Relaxed structures from a DFT study of S on Si's site at the Lomer edge dislocation in Si (Fd-3m)

They can include metastable forms and reference structures, such as a clean host or a free molecule. Learned potentials proposed many of the starting structures, and made any amorphous part.

The defect in the dipole's cell (SSi559, charge +2), relaxed in r2SCAN:
560
Lattice="19.118 -19.3038 -1.9265 19.1181 19.3038 1.9234 0 0 15.3992" pbc="T T T"
Si 19.208 -17.253 -0.001
Si 21.222 -15.867 -0.002
Si 17.402 -15.843 0.001
Si 15.899 -11.678 0.003
Si 19.631 -11.74 -0.002
Si 23.471 -11.732 -0.003
Si 12.107 -11.573 -0.003
Si 25.45 -10.367 -0.003
Si 10.194 -10.288 -0.005
Si 14.043 -10.31 -0.014
Si 17.788 -10.316 -0.002
Si 21.554 -10.344 -0.003
Si 8.273 -6.47 0
Si 12.114 -6.469 0
Si 15.823 -6.311 0
Si 19.528 -6.194 -0.002
Si 23.395 -6.164 -0.003
Si 27.349 -6.034 -0.003
Si 31.275 -6.034 -0.003
Si 10.193 -5.236 -0.002
Si 6.489 -5.022 -0.001
Si 13.898 -5.022 -0.002
Si 17.576 -4.817 -0.001
Si 21.393 -4.806 -0.002
Si 25.288 -4.738 -0.002
Si 33.335 -4.738 -0.002
Si 29.312 -4.572 -0.001
Si 9.002 -1.244 -0.002
Si 11.384 -1.244 -0.001
Si 5.412 -0.766 -0.001
Si 14.973 -0.765 -0.002
Si 1.544 -0.713 -0.001
Si 18.843 -0.713 -0.002
Si 22.713 -0.671 -0.003
Si 35.91 -0.671 -0.005
Si 26.654 -0.538 -0.018
Si 31.971 -0.537 -0.019
Si 18.856 -18.595 1.924
Si 17.59 -14.487 1.925
Si 21.402 -14.496 1.923
Si 19.54 -13.106 1.923
Si 23.4 -13.134 1.922
Si 15.838 -12.993 1.926
Si 10.194 -9.011 1.925
Si 14.04 -9.023 1.916
Si 17.784 -8.983 1.924
Si 21.551 -8.954 1.922
Si 25.449 -8.932 1.922
Si 29.312 -8.924 1.922
Si 8.261 -7.749 1.922
Si 12.125 -7.748 1.922
Si 15.887 -7.633 1.918
Si 19.628 -7.56 1.922
Si 23.47 -7.566 1.922
Si 27.376 -7.481 1.922
Si 10.193 -3.992 1.924
Si 6.584 -3.722 1.924
Si 13.803 -3.722 1.924
Si 17.383 -3.463 1.924
Si 21.211 -3.435 1.921
Si 25.162 -3.332 1.916
Si 33.462 -3.332 1.916
Si 29.312 -3.105 1.92
Si 8.505 -2.477 1.923
Si 11.881 -2.478 1.924
Si 4.987 -2.099 1.924
Si 15.399 -2.097 1.923
Si 19.193 -2.055 1.924
Si 23.052 -2.019 1.923
Si 35.571 -2.019 1.922
Si 27.063 -1.882 1.92
Si 31.561 -1.882 1.919
Si 7.941 1.896 1.923
Si 12.445 1.896 1.923
Si 3.943 2.02 1.924
Si 16.444 2.021 1.923
Si 20.298 2.052 1.924
Si 24.089 2.094 1.928
Si 34.537 2.095 1.927
Si 27.603 2.478 1.939
Si 31.022 2.477 1.939
Si 10.193 3.113 1.923
Si 6.047 3.344 1.923
Si 14.339 3.344 1.923
Si 18.283 3.438 1.924
Si 22.105 3.46 1.926
Si 25.682 3.72 1.934
Si 32.942 3.719 1.934
Si 29.313 3.962 1.929
Si 8.258 7.485 1.923
Si 12.129 7.485 1.923
Si 16.034 7.571 1.923
Si 19.875 7.564 1.924
Si 23.606 7.626 1.927
Si 27.399 7.731 1.92
Si 10.193 8.929 1.923
Si 14.054 8.937 1.923
Si 17.951 8.959 1.923
Si 21.717 8.988 1.923
Si 25.463 8.993 1.911
Si 23.682 12.993 1.924
Si 16.111 13.139 1.924
Si 19.976 13.109 1.924
Si 18.112 14.498 1.924
Si 21.928 14.486 1.924
Si 19.209 -17.252 3.848
Si 21.223 -15.867 3.847
Si 17.401 -15.844 3.848
Si 15.9 -11.679 3.849
Si 19.634 -11.738 3.848
Si 23.472 -11.731 3.847
Si 12.125 -11.557 3.849
Si 25.451 -10.366 3.847
Si 10.194 -10.294 3.849
Si 14.052 -10.298 3.848
Si 17.789 -10.318 3.848
Si 21.556 -10.342 3.848
Si 8.273 -6.475 3.849
Si 12.114 -6.474 3.848
Si 15.816 -6.322 3.848
Si 19.528 -6.194 3.847
Si 23.397 -6.161 3.844
Si 27.35 -6.031 3.845
Si 31.274 -6.031 3.845
Si 10.193 -5.241 3.848
Si 6.491 -5.025 3.848
Si 13.896 -5.025 3.848
Si 17.57 -4.824 3.847
Si 21.393 -4.805 3.846
Si 25.291 -4.732 3.844
Si 33.333 -4.732 3.844
Si 29.312 -4.568 3.846
Si 9.003 -1.244 3.847
Si 11.384 -1.244 3.848
Si 5.414 -0.766 3.849
Si 14.972 -0.765 3.847
Si 1.547 -0.712 3.849
Si 18.84 -0.712 3.848
Si 22.712 -0.669 3.849
Si 35.912 -0.669 3.847
Si 26.655 -0.545 3.85
Si 31.97 -0.545 3.849
Si 7.547 0.546 3.848
Si 12.839 0.547 3.848
Si 3.608 0.668 3.849
Si 16.779 0.669 3.848
Si 20.648 0.71 3.849
Si 34.105 0.763 3.85
Si 10.193 4.574 3.848
Si 6.173 4.742 3.848
Si 14.214 4.741 3.848
Si 18.104 4.808 3.848
Si 21.917 4.816 3.85
Si 29.312 5.247 3.847
Si 8.233 6.038 3.848
Si 12.154 6.038 3.848
Si 16.104 6.17 3.848
Si 19.967 6.197 3.849
Si 27.385 6.465 3.849
Si 31.239 6.464 3.849
Si 17.954 10.349 3.848
Si 21.722 10.321 3.848
Si 25.465 10.281 3.841
Si 14.056 10.372 3.848
Si 16.035 11.737 3.848
Si 19.877 11.743 3.848
Si 23.618 11.671 3.843
Si 12.13 11.823 3.849
Si 22.121 15.84 3.849
Si 18.295 15.868 3.848
Si 20.312 17.249 3.849
Si 24.52 0.762 3.851
Si 28.121 1.237 3.856
Si 30.504 1.237 3.856
Si 25.596 5.026 3.854
Si 33.028 5.025 3.853
Si 23.668 6.311 3.85
Si 18.856 -18.595 5.772
Si 17.589 -14.487 5.771
Si 21.401 -14.497 5.772
Si 19.539 -13.107 5.772
Si 23.4 -13.134 5.772
Si 15.838 -12.993 5.772
Si 10.194 -9.011 5.772
Si 14.04 -9.022 5.78
Si 17.784 -8.982 5.772
Si 21.554 -8.95 5.772
Si 25.45 -8.93 5.772
Si 29.312 -8.922 5.772
Si 8.261 -7.748 5.775
Si 12.126 -7.748 5.774
Si 15.888 -7.632 5.778
Si 19.629 -7.559 5.772
Si 23.473 -7.561 5.772
Si 27.376 -7.478 5.772
Si 10.193 -3.993 5.771
Si 6.584 -3.722 5.772
Si 13.803 -3.722 5.772
Si 17.382 -3.464 5.77
Si 21.21 -3.436 5.772
Si 25.159 -3.339 5.772
Si 33.466 -3.34 5.772
Si 29.312 -3.109 5.772
Si 8.505 -2.477 5.772
Si 11.882 -2.478 5.772
Si 4.988 -2.099 5.773
Si 15.398 -2.098 5.772
Si 19.192 -2.056 5.771
Si 23.051 -2.021 5.772
Si 35.572 -2.021 5.771
Si 27.057 -1.897 5.772
Si 31.567 -1.897 5.772
Si 7.942 1.896 5.773
Si 12.445 1.896 5.773
Si 3.944 2.021 5.774
Si 16.443 2.021 5.773
Si 20.297 2.053 5.773
Si 24.092 2.098 5.773
Si 34.534 2.098 5.771
Si 27.617 2.482 5.774
Si 31.008 2.482 5.773
Si 10.193 3.113 5.773
Si 6.048 3.344 5.773
Si 14.339 3.344 5.773
Si 18.282 3.438 5.773
Si 22.106 3.459 5.774
Si 25.69 3.717 5.773
Si 32.934 3.717 5.773
Si 29.312 3.985 5.772
Si 8.258 7.486 5.773
Si 12.129 7.486 5.773
Si 16.033 7.572 5.773
Si 19.872 7.565 5.774
Si 23.605 7.626 5.773
Si 27.38 7.747 5.773
Si 10.193 8.93 5.774
Si 14.054 8.938 5.774
Si 17.949 8.96 5.774
Si 21.716 8.986 5.773
Si 25.453 9.006 5.772
Si 23.689 12.981 5.772
Si 16.109 13.143 5.771
Si 19.977 13.109 5.773
Si 18.112 14.499 5.773
Si 21.934 14.479 5.772
Si 19.209 -17.253 7.697
Si 21.222 -15.867 7.697
Si 17.402 -15.844 7.696
Si 15.899 -11.678 7.695
Si 19.631 -11.739 7.697
Si 23.471 -11.732 7.696
Si 12.107 -11.573 7.703
Si 25.45 -10.366 7.696
Si 10.194 -10.288 7.703
Si 14.043 -10.31 7.71
Si 17.789 -10.316 7.697
Si 21.555 -10.343 7.696
Si 8.273 -6.469 7.697
Si 12.114 -6.469 7.696
Si 15.824 -6.31 7.696
Si 19.529 -6.193 7.697
Si 23.398 -6.16 7.699
Si 27.35 -6.031 7.698
Si 31.274 -6.031 7.698
Si 10.193 -5.236 7.697
Si 6.489 -5.021 7.698
Si 13.898 -5.021 7.697
Si 17.577 -4.816 7.697
Si 21.394 -4.804 7.697
Si 25.291 -4.731 7.7
Si 33.332 -4.732 7.7
Si 29.312 -4.568 7.697
Si 9.003 -1.244 7.697
Si 11.384 -1.245 7.697
Si 5.414 -0.766 7.698
Si 14.972 -0.765 7.697
Si 1.547 -0.713 7.698
Si 18.84 -0.713 7.697
Si 22.712 -0.669 7.697
Si 35.912 -0.669 7.695
Si 26.656 -0.545 7.695
Si 31.969 -0.544 7.695
Si 7.547 0.546 7.698
Si 12.839 0.546 7.697
Si 3.608 0.668 7.698
Si 16.779 0.669 7.697
Si 20.648 0.709 7.696
Si 24.521 0.763 7.695
Si 34.105 0.764 7.693
Si 28.12 1.238 7.692
Si 30.504 1.238 7.692
Si 10.193 4.574 7.698
Si 6.173 4.742 7.698
Si 14.214 4.742 7.698
Si 18.104 4.808 7.698
Si 21.918 4.816 7.697
Si 25.596 5.026 7.692
Si 33.028 5.026 7.692
Si 29.312 5.249 7.696
Si 8.233 6.038 7.698
Si 12.154 6.038 7.698
Si 16.104 6.17 7.698
Si 19.967 6.197 7.698
Si 23.668 6.311 7.697
Si 27.385 6.465 7.696
Si 31.239 6.466 7.696
Si 21.721 10.322 7.697
Si 25.465 10.281 7.704
Si 14.056 10.374 7.698
Si 17.951 10.353 7.698
Si 16.032 11.742 7.699
Si 19.876 11.744 7.698
Si 23.618 11.672 7.702
Si 12.129 11.826 7.698
Si 22.122 15.839 7.696
Si 18.295 15.867 7.698
Si 20.313 17.248 7.696
Si 18.851 -18.595 9.622
Si 17.588 -14.489 9.621
Si 21.399 -14.497 9.622
Si 19.539 -13.106 9.623
Si 23.399 -13.134 9.622
Si 15.847 -12.984 9.622
Si 10.194 -9 9.621
Si 14.049 -9.006 9.62
Si 17.785 -8.981 9.622
Si 21.553 -8.953 9.621
Si 25.449 -8.932 9.621
Si 29.312 -8.924 9.621
Si 8.259 -7.741 9.623
Si 12.128 -7.74 9.623
Si 15.895 -7.622 9.621
Si 19.63 -7.559 9.622
Si 23.471 -7.566 9.621
Si 27.376 -7.48 9.621
Si 10.193 -3.99 9.622
Si 6.583 -3.72 9.623
Si 13.804 -3.72 9.622
Si 17.384 -3.461 9.622
Si 21.211 -3.435 9.623
Si 25.162 -3.332 9.628
Si 33.462 -3.332 9.628
Si 29.312 -3.105 9.624
Si 8.504 -2.475 9.622
Si 11.882 -2.476 9.623
Si 4.986 -2.097 9.623
Si 15.4 -2.096 9.622
Si 19.194 -2.053 9.623
Si 23.053 -2.019 9.622
Si 35.571 -2.019 9.621
Si 27.064 -1.882 9.624
Si 31.56 -1.882 9.624
Si 7.941 1.895 9.623
Si 12.445 1.896 9.623
Si 3.943 2.02 9.623
Si 16.444 2.021 9.622
Si 20.297 2.051 9.621
Si 24.089 2.094 9.619
Si 34.537 2.095 9.617
Si 27.603 2.479 9.609
Si 31.021 2.479 9.609
Si 10.193 3.113 9.623
Si 6.047 3.344 9.623
Si 14.339 3.344 9.623
Si 18.283 3.438 9.623
Si 22.105 3.459 9.621
Si 25.682 3.72 9.612
Si 32.943 3.72 9.612
Si 29.312 3.965 9.615
Si 8.258 7.486 9.623
Si 12.129 7.486 9.623
Si 16.034 7.572 9.623
Si 19.874 7.564 9.623
Si 23.606 7.626 9.619
Si 27.398 7.732 9.625
Si 10.193 8.93 9.623
Si 14.054 8.938 9.623
Si 17.95 8.96 9.623
Si 21.717 8.988 9.622
Si 25.462 8.994 9.634
Si 23.682 12.994 9.621
Si 16.108 13.143 9.626
Si 19.975 13.111 9.623
Si 18.111 14.5 9.623
Si 21.928 14.487 9.622
Si 19.182 -17.252 11.548
Si 21.207 -15.866 11.547
Si 17.369 -15.839 11.547
Si 15.903 -11.676 11.548
Si 19.634 -11.739 11.547
Si 23.472 -11.732 11.546
Si 12.129 -11.53 11.549
Si 25.451 -10.367 11.546
Si 10.194 -10.274 11.549
Si 14.064 -10.283 11.548
Si 17.792 -10.314 11.547
Si 21.556 -10.343 11.546
Si 8.273 -6.467 11.548
Si 12.114 -6.467 11.547
Si 15.823 -6.311 11.547
Si 19.528 -6.193 11.547
Si 23.395 -6.164 11.546
Si 27.349 -6.033 11.546
Si 31.275 -6.034 11.546
Si 10.193 -5.234 11.548
Si 6.489 -5.02 11.548
Si 13.898 -5.02 11.548
Si 17.576 -4.817 11.547
Si 21.393 -4.806 11.546
Si 25.288 -4.738 11.546
Si 33.335 -4.738 11.546
Si 29.312 -4.571 11.545
Si 9.002 -1.243 11.547
Si 11.384 -1.243 11.548
Si 5.412 -0.766 11.549
Si 14.974 -0.764 11.547
Si 1.544 -0.712 11.55
Si 18.844 -0.711 11.548
Si 22.714 -0.671 11.549
Si 35.91 -0.671 11.548
Si 7.546 0.547 11.548
Si 12.84 0.547 11.547
Si 3.605 0.668 11.549
Si 16.782 0.669 11.547
Si 20.653 0.71 11.546
Si 24.523 0.763 11.542
Si 34.102 0.764 11.541
Si 28.126 1.257 11.533
Si 30.498 1.258 11.534
Si 10.193 4.574 11.547
Si 6.171 4.741 11.548
Si 14.216 4.741 11.548
Si 18.107 4.807 11.548
Si 21.92 4.814 11.546
Si 25.582 5.025 11.531
Si 33.043 5.024 11.53
Si 29.31 5.276 11.505
Si 8.232 6.038 11.548
Si 12.154 6.038 11.548
Si 16.106 6.169 11.548
Si 19.968 6.197 11.548
Si 23.66 6.32 11.547
Si 21.72 10.323 11.547
Si 25.456 10.298 11.545
Si 14.056 10.372 11.548
Si 17.952 10.35 11.548
Si 16.034 11.738 11.548
Si 19.875 11.744 11.548
Si 23.61 11.682 11.546
Si 12.129 11.823 11.548
Si 22.12 15.842 11.548
Si 18.294 15.869 11.549
Si 20.311 17.25 11.547
Si 26.654 -0.538 11.562
Si 31.97 -0.538 11.561
Si 27.363 6.467 11.577
Si 31.259 6.464 11.578
Si 18.852 -18.595 13.474
Si 17.586 -14.49 13.474
Si 21.399 -14.498 13.472
Si 19.538 -13.107 13.471
Si 23.399 -13.134 13.471
Si 15.846 -12.984 13.475
Si 10.194 -9 13.476
Si 14.049 -9.006 13.475
Si 17.785 -8.981 13.473
Si 21.553 -8.953 13.472
Si 25.449 -8.932 13.471
Si 29.312 -8.925 13.471
Si 8.259 -7.741 13.473
Si 12.128 -7.74 13.473
Si 15.896 -7.622 13.474
Si 19.63 -7.559 13.472
Si 23.471 -7.566 13.471
Si 27.376 -7.481 13.471
Si 10.193 -3.99 13.473
Si 6.584 -3.721 13.473
Si 13.803 -3.72 13.473
Si 17.383 -3.462 13.472
Si 21.21 -3.438 13.472
Si 25.157 -3.342 13.472
Si 33.468 -3.343 13.472
Si 29.313 -3.114 13.472
Si 8.505 -2.475 13.472
Si 11.882 -2.476 13.473
Si 4.987 -2.098 13.474
Si 15.399 -2.097 13.472
Si 19.193 -2.055 13.472
Si 23.051 -2.023 13.472
Si 35.573 -2.023 13.471
Si 27.059 -1.901 13.472
Si 31.566 -1.901 13.471
Si 7.938 1.896 13.473
Si 12.449 1.896 13.473
Si 3.932 2.021 13.474
Si 16.456 2.022 13.472
Si 20.324 2.053 13.473
Si 24.137 2.091 13.473
Si 34.487 2.091 13.471
Si 27.617 2.482 13.473
Si 31.007 2.483 13.473
Si 10.193 3.113 13.473
Si 6.041 3.344 13.473
Si 14.345 3.344 13.473
Si 18.299 3.439 13.473
Si 22.137 3.465 13.473
Si 25.707 3.761 13.473
Si 32.917 3.762 13.472
S 29.311 3.995 13.472
Si 8.258 7.485 13.473
Si 12.129 7.485 13.473
Si 16.033 7.571 13.473
Si 19.872 7.564 13.473
Si 23.602 7.629 13.473
Si 27.377 7.775 13.473
Si 10.193 8.929 13.473
Si 14.054 8.937 13.473
Si 17.949 8.96 13.473
Si 21.713 8.99 13.473
Si 25.441 9.021 13.472
Si 23.682 12.993 13.472
Si 16.111 13.139 13.473
Si 19.976 13.11 13.473
Si 18.112 14.498 13.472
Si 21.929 14.486 13.472
Si 7.546 0.546 15.398
Si 12.84 0.546 15.398
Si 3.605 0.667 15.399
Si 16.781 0.668 15.397
Si 20.653 0.709 15.399
Si 24.523 0.763 15.403
Si 34.103 0.764 15.402
Si 28.126 1.258 15.413
Si 30.499 1.258 15.412
Si 10.193 4.574 15.398
Si 6.171 4.741 15.397
Si 14.216 4.741 15.398
Si 18.107 4.807 15.398
Si 21.92 4.814 15.399
Si 25.582 5.025 15.415
Si 33.043 5.024 15.415
Si 29.313 5.275 15.44
Si 8.232 6.037 15.397
Si 12.154 6.037 15.397
Si 16.106 6.169 15.397
Si 19.969 6.197 15.397
Si 23.66 6.32 15.399
Si 27.364 6.465 15.367
Si 31.26 6.465 15.367
Si 17.952 10.35 15.398
Si 21.72 10.323 15.398
Si 25.456 10.298 15.399
Si 14.056 10.372 15.398
Si 16.034 11.737 15.398
Si 19.875 11.744 15.398
Si 23.61 11.682 15.398
Si 12.129 11.823 15.398
Si 22.121 15.841 15.398
Si 18.296 15.866 15.398
Si 20.311 17.249 15.397
